F2 Mg1 in P4₂/mnm, #136, rutile-type structure, in tension along [100], other stresses relaxed
functional: r2SCAN
interatomic distance of the most elongated Mg-F neighbor pair at 0% strain in tension: 1.975 angstrom
interatomic distance of the most elongated Mg-F neighbor pair at 1% strain in tension: 1.979 angstrom
interatomic distance of the most elongated Mg-F neighbor pair at 2.5% strain in tension: 1.986 angstrom
interatomic distance of the most elongated Mg-F neighbor pair at 5% strain in tension: 1.999 angstrom
interatomic distance of the most elongated Mg-F neighbor pair at 7.5% strain in tension: 2.016 angstrom
interatomic distance of the most elongated Mg-F neighbor pair at 10% strain in tension: 2.037 angstrom